{"compound": "In₂Al₅P₆As", "space_group": "R3m, No. 160", "system": "biaxially strained by +1.5% in the (112̄0) plane", "method": "r2SCAN", "m_h* (harmonic average over directions) [m_e]": 0.350, "E(ε) − E(0) [meV per atom]": 5.181, "average in-plane normal stress (+ tensile, − compressive) [GPa]": 2.473}
{"compound": "kyanite (Al₂SiO₅)", "space_group": "P1̄, No. 2", "system": "biaxially strained by -3.6% in the (100) plane", "method": "PBEsol", "m_h* (harmonic average over directions) [m_e]": 2.019, "average in-plane normal stress (+ tensile, − compressive) [GPa]": -16.14}
{"compound": "MgZn₅S₄Se₂", "space_group": "P3m1, No. 156", "system": "pressurized to 2 GPa", "method": "BLYP", "m_h* (harmonic average over directions) [m_e]": 0.426}
{"compound": "Ca₂AuO₂I", "space_group": "R3̄m, No. 166", "method": "r2SCAN", "m_h* (harmonic average over directions) [m_e]": 0.587, "Hill shear modulus [GPa]": 23.20, "Young's modulus (Voigt–Reuss–Hill average) [GPa]": 61.42, "elastic stiffness constant C11 [GPa]": 99.67, "elastic stiffness constant C12 [GPa]": 45.16}